| crystal | space group | system | functional | remark | result |
|---|---|---|---|---|---|
| β-gallium oxide | C2/m, monoclinic | In substituting for Ga adjacent to Li substituting for Ga, charge -1, spin 1/2, on the Ga site with 4 O at a mean 1.84 Å and the Ga site with 6 O at a mean 2.00 Å, about C1 symmetry, nucleus: Ga with 4 O at 1.78 to 1.88 Å, 3.23 Å from the atom with the most spin | PBEsol on HSE06 geometries | the sign means little, as η is near 1 | ⁶⁹Ga quadrupolar coupling constant CQ 21.6 MHz |
| gallium nitride (GaN) | - | Ag substituting for Ga, charge 0, spin 1, about Cs symmetry, nucleus: Ga with 4 N at 1.93 to 1.95 Å, 1.93 Å from the atom with the most spin, mean of 2 alike | HSE06 | - | ⁶⁹Ga quadrupolar coupling constant CQ 6.28 MHz; η_EFG 0.89; N↑ − N↓ in the atom's Voronoi cell -0.002 electrons; net s-electron spin within the atom's projector augmented-wave sphere -0.004 electrons; local p-channel spin population (PAW-sphere projection) -0.006 electrons; Nd↑ − Nd↓ in the atom's PAW sphere 0.007 electrons |